Computed values

B3LYP-D4/C-PCM predicts that the transition state in the aqueous cleavage of the Ge-Ge bond of GeH(GeH3)(OH)-GeH3 (a cluster model of germanium) by HF (3 further explicit waters, etchant at 1 mol/L, direct path with no adduct; at this point: Ge-F forms, Ge-Ge breaks and 2 H transfers) has a Ge-Ge distance (bond to the leaving group) of 3.851 Å, a magnitude of the imaginary frequency of 656 cm-1, a Ge-F distance (forming bond) of 1.821 Å and an angle between the forming bond and the bond to the leaving group of 175 degrees.
B3LYP-D4/C-PCM predicts that the second transition state in the aqueous cleavage of the Ge-Ge bond of GeH2(GeH3)-GeH3 (a cluster model of germanium) by water (helped by F⁻) (3 further explicit waters, etchant at 1 mol/L, direct path with no adduct; at this point: 2 H transfers) has a Ge-Ge distance (bond to the leaving group) of 4.268 Å and a magnitude of the imaginary frequency of 861 cm-1.